| Formula | Symmetry | System | Functional | Near-Fermi-level density of states (DOS, window half-width ≈ 0.4 eV) [states/eV per atom] |
|---|---|---|---|---|
| tetragonal WCrCo2 | P4/mmm | Ta-on-W substitution, 1 in 8 | r2SCAN meta-GGA | 0.799 |
| monoclinic Hf5C4N | C2/m | Zr-on-Hf substitution (site 1 of 3), 1 in 15 | SCAN+rVV10 | 0.143 |